Computed values

La$_4$RuW$_5$O$_{24}$ in P1
functional: hybrid DFT (HSE06)
calculated smallest valence-to-conduction band separation at the same k-point: 3.03 eV
calculated band gap in the presence of spin-orbit coupling: 2.57 eV
crystallographic density D$_x$: 6.30 g/cm3
signed distance to the hull of all other phases (positive above): 26 meV per atom